Calculated properties

Formula & Case & Method & Remark & Initial-state Zn 1s core-level binding energy shift relative to the Zn average in the defect-free film [eV] & Initial-state zinc 1s core-electron binding energy minus that of the same atom without the defect [eV] \\
\hline
amorphous ternary oxide containing indium and zinc in a mole ratio of 1 to 5 & Zn atom (bonded to 4 O; 3.60 Å from the defect) at an O vacancy (charge 0; the missing O was bonded to 1 In and 3 Zn; nearest metals Zn at 1.6 Å, Zn at 2.1 Å, Zn at 2.3 Å, In at 2.6 Å and Zn at 3.3 Å) & r²SCAN & not checked against measurements; a learned potential made the glass; with the core hole its sign may differ & -0.01 & 0.12 \\
non-crystalline In–Ga–Zn oxide with [In]:[Ga]:[Zn] = 2:1:3 & Zn atom (bonded to 4 O; to 5 O without the defect; 2.49 Å from the defect) at an O vacancy holding one H (charge +1; as H on metal; the missing O was bonded to 2 In, 1 Ga and 1 Zn; nearest metals Ga at 1.7 Å, In at 2.2 Å, In at 2.5 Å, Zn at 2.5 Å and Ga at 3.2 Å) & r²SCAN & not checked against measurements; a learned potential made the glass; without the cell's charged background, about 0.2 eV higher per unit of positive charge; with the core hole its sign may differ & 0.16 & 0.02 \\
amorphous In-Zn oxide (In:Zn = 1:3) & Zn atom (neighbours O at 1.95, 2.02 and 2.15 Å; H at 1.63 Å; nearest metal Zn at 3.09 Å; 1.63 Å from the defect) at two interstitial H from a split H2 (charge 0; as one H on metal and a hydroxyl; the metals nearest to either H are Zn at 1.6 Å, Zn at 1.7 Å, Zn at 2.5 Å, Zn at 2.5 Å and In at 2.7 Å) & r²SCAN & not checked against measurements; a learned potential made the glass; includes a lasting rearrangement of the glass; with the core hole its sign may differ & 0.52 & 0.22 \\
amorphous ternary oxide containing gallium and zinc in a mole ratio of 1 to 5 & Zn atom (bonded to 5 O; to 4 O without the defect; 2.56 Å from the defect) at an O vacancy holding two H (charge +2; as one H on metal and a hydroxyl; the missing O was bonded to 4 Zn; nearest metals Zn at 1.9 Å, Zn at 2.0 Å, Zn at 2.4 Å, Zn at 2.7 Å and Zn at 3.5 Å) & r²SCAN & not checked against measurements; a learned potential made the glass; without the cell's charged background, about 0.2 eV higher per unit of positive charge; with the core hole its sign may differ & 0.32 & 0.26 \\
amorphous In-Ga-Zn oxide (In:Ga:Zn = 2:3:1) & Zn atom (bonded to 5 O; 2.01 Å from the defect) at an O vacancy (charge +2; the missing O was bonded to 2 In, 1 Ga and 1 Zn; nearest metals In at 2.0 Å, Zn at 2.0 Å, In at 2.4 Å, Ga at 2.6 Å and Ga at 3.6 Å) & r²SCAN & not checked against measurements; a learned potential made the glass; without the cell's charged background, about 0.2 eV higher per unit of positive charge; with the core hole its sign may differ & 0.40 & -0.11 \\
amorphous ternary oxide containing indium and zinc in a mole ratio of 1 to 2 & Zn atom (bonded to 4 O; 2.93 Å from the defect) at interstitial H (charge -1; as a hydroxyl; nearest metals Zn at 2.5 Å, In at 2.8 Å, Zn at 2.9 Å, Zn at 3.1 Å and In at 3.1 Å) & r²SCAN & not checked against measurements; a learned potential made the glass; it may ionize in a larger cell; metals trap two of the electrons, and in HSE06 such forms are almost never as stable as charge +1; without the cell's charged background, about 0.2 eV higher per unit of positive charge; with the core hole its sign may differ & 0.17 & 0.13 \\
non-crystalline In–Ga–Zn oxide with [In]:[Ga]:[Zn] = 1:3:6 & Zn atom (bonded to 3 O; to 4 O without the defect; 1.55 Å from the defect) at an O vacancy with one H 3.6 Å away (charge -1; as H on metal; the missing O was bonded to 4 Zn; the metals nearest to the vacant site are Zn at 1.6 Å, In at 1.6 Å, Zn at 1.9 Å, Zn at 3.3 Å and Zn at 3.5 Å) & r²SCAN & not checked against measurements; a learned potential made the glass; metals trap two of the electrons, and in HSE06 such forms are almost never as stable as charge +1; without the cell's charged background, about 0.2 eV higher per unit of positive charge; with the core hole its sign may differ & 0.71 & 0.99 \\
amorphous ternary oxide containing gallium and zinc in a mole ratio of 1 to 2 & Zn atom (bonded to 4 O; 3.50 Å from the defect) at interstitial H (charge -1; as H on metal; nearest metals Zn at 1.7 Å, Zn at 1.7 Å, Zn at 2.6 Å, Ga at 2.7 Å and Zn at 2.7 Å) & r²SCAN & not checked against measurements; a learned potential made the glass; usually not the lowest form at this charge; without the cell's charged background, about 0.2 eV higher per unit of positive charge; with the core hole its sign may differ & -0.17 & -0.10 \\
amorphous In-Ga-Zn oxide (In:Ga:Zn = 1:3:2) & Zn atom (bonded to 4 O; 3.89 Å from the defect) at interstitial H (charge -1; as H on metal; nearest metals Zn at 1.6 Å, Ga at 1.9 Å, Ga at 2.7 Å, Zn at 2.7 Å and Zn at 3.6 Å) & r²SCAN & not checked against measurements; a learned potential made the glass; usually not the lowest form at this charge; without the cell's charged background, about 0.2 eV higher per unit of positive charge; with the core hole its sign may differ & -0.17 & -0.20 \\
non-crystalline In–Ga–Zn oxide with [In]:[Ga]:[Zn] = 3:1:1 & Zn atom (bonded to 5 O; 2.59 Å from the defect) at interstitial H (charge -1; as a hydroxyl; nearest metals In at 2.3 Å, Zn at 2.3 Å, Zn at 2.6 Å, In at 2.7 Å and In at 2.8 Å) & r²SCAN & not checked against measurements; a learned potential made the glass; it may ionize in a larger cell; metals trap two of the electrons, and in HSE06 such forms are almost never as stable as charge +1; without the cell's charged background, about 0.2 eV higher per unit of positive charge; with the core hole its sign may differ & 0.10 & 0.05 \\
amorphous In-Ga-Zn oxide (In:Ga:Zn = 5:1:6) & Zn atom (bonded to 4 O; 3.34 Å from the defect) at an O vacancy (charge +2; the missing O was bonded to 3 In; nearest metals In at 2.1 Å, In at 2.3 Å, In at 2.4 Å, In at 3.0 Å and In at 3.2 Å) & r²SCAN & not checked against measurements; a learned potential made the glass; without the cell's charged background, about 0.2 eV higher per unit of positive charge; with the core hole its sign may differ & 0.13 & 0.04 \\
non-crystalline In–Ga–Zn oxide with [In]:[Ga]:[Zn] = 1:1:4 & Zn atom (bonded to 4 O; 3.42 Å from the defect) at an O vacancy holding one H (charge +1; as H on metal; the missing O was bonded to 1 In and 2 Zn; nearest metals Zn at 1.7 Å, Zn at 1.7 Å, Zn at 2.8 Å, In at 3.0 Å and In at 3.3 Å) & r²SCAN & not checked against measurements; a learned potential made the glass; includes a lasting rearrangement of the glass; without the cell's charged background, about 0.2 eV higher per unit of positive charge; with the core hole its sign may differ & -0.12 & -0.40 \\
amorphous ternary oxide containing indium and zinc in a mole ratio of 2 to 1 & Zn atom (bonded to 4 O; 3.37 Å from the defect) at an O vacancy (charge +2; the missing O was bonded to 4 In; nearest metals In at 2.3 Å, In at 2.4 Å, In at 2.5 Å, In at 2.8 Å and Zn at 3.4 Å) & r²SCAN & not checked against measurements; a learned potential made the glass; without the cell's charged background, about 0.2 eV higher per unit of positive charge; with the core hole its sign may differ & 0.02 & 0.17 \\
amorphous ternary oxide containing gallium and zinc in a mole ratio of 1 to 1 & Zn atom (bonded to 4 O; 3.50 Å from the defect) at interstitial H (charge -1; as H on metal; nearest metals Zn at 1.6 Å, Zn at 2.0 Å, Zn at 3.2 Å, Ga at 3.2 Å and Zn at 3.5 Å) & r²SCAN & not checked against measurements; a learned potential made the glass; usually not the lowest form at this charge; without the cell's charged background, about 0.2 eV higher per unit of positive charge; with the core hole its sign may differ & -0.01 & 0.08 \\
non-crystalline In–Ga–Zn oxide with [In]:[Ga]:[Zn] = 3:2:1 & Zn atom (bonded to 3 O; to 4 O without the defect; 2.31 Å from the defect) at an O vacancy with one H 2.9 Å away (charge -1; as H on metal; the missing O was bonded to 1 In, 1 Ga and 2 Zn; the metals nearest to the vacant site are Ga at 1.7 Å, In at 1.9 Å, Zn at 2.2 Å, Zn at 2.3 Å and In at 3.6 Å) & r²SCAN & not checked against measurements; a learned potential made the glass; it may ionize in a larger cell; metals trap two of the electrons, and in HSE06 such forms are almost never as stable as charge +1; without the cell's charged background, about 0.2 eV higher per unit of positive charge; with the core hole its sign may differ & 0.85 & 0.73 \\
non-crystalline In–Ga–Zn oxide with [In]:[Ga]:[Zn] = 3:1:2 & Zn atom (bonded to 4 O; 2.48 Å from the defect) at two interstitial H from a split H2 (charge 0; as one H on metal and a hydroxyl; the metals nearest to either H are Zn at 1.6 Å, Zn at 1.9 Å, Ga at 2.3 Å, Zn at 2.5 Å and In at 2.7 Å) & r²SCAN & not checked against measurements; a learned potential made the glass; includes a lasting rearrangement of the glass; with the core hole its sign may differ & 0.58 & 0.65 \\
amorphous Ga-Zn oxide (Ga:Zn = 2:1) & Zn atom (bonded to 4 O; 3.98 Å from the defect) at interstitial H (charge +1; as a hydroxyl; nearest metals Ga at 2.3 Å, Ga at 2.6 Å, Ga at 2.7 Å, Ga at 3.1 Å and Ga at 3.3 Å) & r²SCAN & not checked against measurements; a learned potential made the glass; includes a lasting rearrangement of the glass; without the cell's charged background, about 0.2 eV higher per unit of positive charge; with the core hole its sign may differ & 0.42 & 0.15 \\